DFT results

At the r2SCAN meta-GGA level, C1 Hf4 O1 (P21/c) shows a heat of formation of -1.3 eV atom⁻¹. At the r2SCAN meta-GGA level, B8O (P21/m) shows a heat of formation of -0.6 eV atom⁻¹. At the r2SCAN meta-GGA level, intermetallic Y3Cu2Ga9 (Immm) shows a heat of formation of -0.5 eV atom⁻¹. At the r2SCAN+rVV10 level, C5H4BrClCuN (P21/c) shows a heat of formation of -0.1 eV atom⁻¹. According to r2SCAN meta-GGA, sodium strontium indium fluoride (NaSrInF6) (P-31c) has a heat of formation of -3.3 eV atom⁻¹. According to r2SCAN meta-GGA, yttrium palladium germanide (Y2PdGe2) (C2/m) has a heat of formation of -1.0 eV atom⁻¹. At the r2SCAN+rVV10 level, potassium lanthanum actinium sulfide (K3La2AcS6) (C2/m) shows a heat of formation of -2.2 eV atom⁻¹. According to r2SCAN meta-GGA, intermetallic VFe4Al3 (P4/mmm) has a heat of formation of -0.2 eV atom⁻¹. At the r2SCAN meta-GGA level, intermetallic YMg3Pd4 (P4/mmm) shows a heat of formation of -0.7 eV atom⁻¹. According to r2SCAN meta-GGA, vanadium aluminum boride (V3AlB4) (Pmmm) has a heat of formation of -0.7 eV atom⁻¹. According to r2SCAN+U, Co3 F5 O1 (P-1) has a heat of formation of -2.1 eV atom⁻¹. According to r2SCAN meta-GGA, Nb3MoGa (Imma) has a heat of formation of -0.2 eV atom⁻¹. At the r2SCAN+rVV10 level, Cl5 I1 K6 (C2/m) shows a heat of formation of -2.2 eV atom⁻¹. At the r2SCAN meta-GGA level, intermetallic Mg3ZrAg4 (P4/mmm) shows a heat of formation of -0.2 eV atom⁻¹. At the r2SCAN+U level, gadolinium vanadium oxide (Gd2V2O7) (C2) shows a heat of formation of -3.1 eV atom⁻¹. According to r2SCAN meta-GGA, intermetallic Li3Pd3Al2 (R3m) has a heat of formation of -0.7 eV atom⁻¹.